Computed values

According to r2SCAN+rVV10, C₆H₃Cl₃ (space group C2/c) (at a pressure of 4 GPa) has a volume of 11.8 Å³/atom. According to DFT (r2SCAN), Pb₂HfO₄ (space group I4/mmm) (constrained to the Ba₂HfO₄ lattice) has a computed band gap of 2.14 eV. At the MACE-MPA-0 (machine-learned potential) level, Nb₈Pt (space group Fmmm) shows a formation energy of -0.16 eV/atom. According to HSE06+BSE, Xe (space group Fm-3m) has a binding energy of the lowest direct exciton of 1.574 eV, an energy of the lowest bright exciton of 5.809 eV and a refractive index at 589 nm with excitons of 1.599. In the lab, Xe (solid, Fm-3m) shows an exciton binding energy of 1 eV (Γ(3/2) exciton series, VUV absorption exciton series) and a refractive index of 1.49 (40 K).